{"formula": "MnIrCoPb", "sg": "F-43m, cubic", "xc": "optB88-vdW", "heat of formation [eV per atom]": 0.26}
{"formula": "Mn2CoS2O4", "sg": "Cm, monoclinic", "xc": "rev-vdW-DF2", "electronic density of states near the Fermi level (within about 0.2 eV) [states/eV per atom]": 0.386, "largest single-site spin moment (m_max) [μB]": 2.762}
{"formula": "UAuSb2", "sg": "P4/nmm, tetragonal", "xc": "HSE06 hybrid DFT", "remark": "not the ground state", "heat of formation [eV per atom]": -0.67}
{"formula": "Mg2SnGeS6", "sg": "R3, rhombohedral", "xc": "r²SCAN+D3(BJ)", "volume per atom [Å³/atom]": 19.6}
{"formula": "Mg2Fe10As3P", "sg": "C2", "xc": "MACE-MPA-0 (machine-learned potential)", "remark": "doubtful: it relaxed to a cell whose proportions differ from the given one's by over 8%", "heat of formation [eV per atom]": -0.09}
{"formula": "BaSr2Ti3O9", "sg": "P4/mmm, tetragonal", "case": "+2% biaxial strain in the (100) plane", "xc": "MACE-MPA-0 (machine-learned potential)", "E_strain [meV atom⁻¹]": 9.709, "average in-plane stress (tensile positive) [GPa]": 5.954}
{"formula": "Ni2VTaO6", "sg": "R3, rhombohedral", "xc": "SevenNet-l3i5 (machine-learned potential)", "second-order elastic constant C44 [GPa]": 61.30, "νH": 0.353, "isotropic aggregate VP [km/s]": 6.142, "shear sound speed (polycrystalline) [km/s]": 2.929, "Debye temperature from elastic constants [K]": 444.2}
{"formula": "Mg5RhCu", "sg": "P4/mmm, tetragonal", "xc": "DFT (PBEsol)", "electronic density of states near the Fermi level (within about 0.2 eV) [states/eV per atom]": 0.404, "Voigt–Reuss–Hill shear modulus [GPa]": 26.83, "modulus of elasticity (Hill average) [GPa]": 70.04, "second-order elastic constant C11 [GPa]": 105.8, "second-order elastic constant C12 [GPa]": 25.86, "second-order elastic constant C13 [GPa]": 49.66}